Calculated properties

ScZr4Ni5Sn5 (R3m, #160), neutral vacancy on the zirconium sublattice (site 4 of 4), pure-element reservoirs, 45-atom supercell; PET-OMAD-S (machine-learned potential); E_form: 4.46 eV
Ti2MoC2Si (P-6m2), neutral Ti-on-Si antisite (next to 6 Mo), 48-atom cell, from the pure elements; MACE-MPA-0 (machine-learned potential); E_form: 0.27 eV
CaAu7 (Fm-3m, #225), neutral vacancy on the calcium sublattice, 32-atom host supercell, Au-rich regime; SevenNet-l3i5 (machine-learned potential); E_form: 0.04 eV
BaCu2InS4 (I-42m, #121), neutral antisite indium on the barium sublattice, pure-element reservoirs, 32-atom supercell; PET-OMAD-S (machine-learned potential); E_form: 3.98 eV
ZrFe4Al8 (C2/m), neutral Al vacancy (12-fold site), 26-atom cell, from the pure elements; PET-OMat-S (machine-learned potential); E_form: 2.25 eV
Fe3Co4Pt (I4/mmm, #139), neutral antisite cobalt on the platinum sublattice, pure-element reservoirs, 32-atom supercell; DFT-LDA (remark: doubtful: it includes the strain energy of another functional's geometry); E_form: 0.84 eV
Cs3SO4F (P-43m, #215), neutral vacancy on the oxygen sublattice, pure-element reservoirs, 36-atom supercell; DFT (PBEsol); E_form: 3.18 eV
InGa4NAs4 (R3m, #160), neutral vacancy on the arsenic sublattice (site 4 of 4), pure-element reservoirs, 40-atom supercell; DFT-LDA (remark: doubtful: it includes the strain energy of another functional's geometry); E_form: 2.98 eV
Mg3Cd5S6Se2 (Cm, #8), neutral lithium interstitial defect, pure-element reservoirs, 32-atom supercell; r2SCAN meta-GGA; E_form: 0.52 eV
HfTa5W6 (C2/m, #12), neutral nitrogen interstitial defect, pure-element reservoirs, 24-atom supercell; HSE06 hybrid DFT (remark: doubtful: it includes the strain energy of another functional's geometry); E_form: -2.43 eV
Au12AgIn3 (Amm2, #38), neutral antisite silver on the indium sublattice (site 1 of 2), pure-element reservoirs, 32-atom supercell; DFT (PBEsol); E_form: 0.41 eV
TaMnTe2, neutral antisite tellurium on the manganese sublattice in a sheet, pure-element reservoirs, 32-atom supercell; DFT (PBEsol); E_form: 1.97 eV
SnGe (Cm), neutral Ge-on-Sn antisite (next to 3 Ge and 1 Sn), 36-atom cell, Ge-rich; BEEF-vdW (remark: doubtful: it includes the strain energy of another functional's geometry); E_form: -0.01 eV
Ag2PO4 (I4/mmm, #139), neutral hydrogen interstitial defect, pure-element reservoirs, 28-atom supercell; r2SCAN meta-GGA; E_form: -1.60 eV
Sr4NiO6 (R-3c, #167), neutral vacancy on the nickel sublattice, pure-element reservoirs, 44-atom supercell; r2SCAN meta-GGA (remark: doubtful); E_form: 6.96 eV
NaGeCl3 (R3c, #161), neutral vacancy on the germanium sublattice, pure-element reservoirs, 30-atom supercell; DFT-LDA (remark: doubtful: it includes the strain energy of another functional's geometry); E_form: 1.30 eV
Al5PSb4 (I-4, #82), neutral vacancy on the phosphorus sublattice, pure-element reservoirs, 40-atom supercell; DFT (PBEsol) (remark: doubtful: the cell's symmetry or starting geometry may have kept it from a lower structure); E_form: 3.69 eV
Cd3SeTe2 (Cm), neutral Cd vacancy (site 4 of 6), 36-atom cell, from the pure elements; r2SCAN+rVV10 (remark: doubtful); E_form: 3.05 eV
LaIr2Ge2 (P4/nmm, #129), neutral vacancy on the germanium sublattice (5-fold site), pure-element reservoirs, 30-atom supercell; MACE-MPA-0 (machine-learned potential); E_form: 3.26 eV
CsRhSe2 (P-3m1), neutral Rh interstitial, 36-atom cell, from the pure elements; DFT-LDA (remark: doubtful: it includes the strain energy of another functional's geometry); E_form: 2.09 eV
Sr2LaInTe4 (P2/m), neutral Sr vacancy (site 1 of 2), 32-atom cell, from the pure elements; DFT (PBEsol) (remark: doubtful); E_form: 3.84 eV
Cd3Hg3S5Te (P3m1, #156), neutral vacancy on the mercury sublattice (site 3 of 3), pure-element reservoirs, 36-atom supercell; SevenNet-0 (machine-learned potential); E_form: 1.71 eV
Ca3InO (Pm-3m, #221), neutral vacancy on the indium sublattice, pure-element reservoirs, 35-atom supercell; r2SCAN meta-GGA; E_form: 1.86 eV
Ba4Bi2O (P2_1/m, #11), neutral vacancy on the bismuth sublattice (11-fold site), pure-element reservoirs, 28-atom supercell; r2SCAN+D3(BJ); E_form: 3.67 eV
TaRu2Rh (P4/mmm, #123), neutral antisite rhodium on the tantalum sublattice, pure-element reservoirs, 32-atom supercell; r2SCAN meta-GGA; E_form: 2.05 eV
TaNbCo3Al3 (P4mm, #99), neutral antisite tantalum on the niobium sublattice, pure-element reservoirs, 32-atom supercell; HSE06 hybrid DFT (remark: doubtful: it includes the strain energy of another functional's geometry); E_form: 0.20 eV
Hf4Cr2CN5 (P-3m1, #164), neutral carbon self-interstitial, pure-element reservoirs, 48-atom supercell; DFT-LDA (remark: doubtful: it includes the strain energy of another functional's geometry); E_form: 1.90 eV
HfTi6SiC4 (P-6m2), neutral Ti vacancy (site 2 of 3), 48-atom cell, from the pure elements; PET-MAD-S 1.6 (machine-learned potential); E_form: 4.65 eV
Ba3Ge4 (Cmmm, #65), neutral vacancy on the barium sublattice (site 2 of 5), 28-atom host supercell, Ba-rich regime; AM05 (remark: doubtful: it includes the strain energy of another functional's geometry); E_form: 2.73 eV
MgCd4Zn3S8 (Pm, #6), neutral vacancy on the cadmium sublattice (site 4 of 4), pure-element reservoirs, 32-atom supercell; SevenNet-0 (machine-learned potential); E_form: 3.37 eV
Ir3PtAl4 (P4/mmm, #123), neutral vacancy on the aluminum sublattice (13-fold site), pure-element reservoirs, 32-atom supercell; PET-OMat-S (machine-learned potential); E_form: 2.08 eV
Fe13Ir3 (P4/mmm, #123), neutral vacancy on the iron sublattice (site 2 of 4), 32-atom host supercell, Ir-rich regime; r2SCAN meta-GGA; E_form: 1.68 eV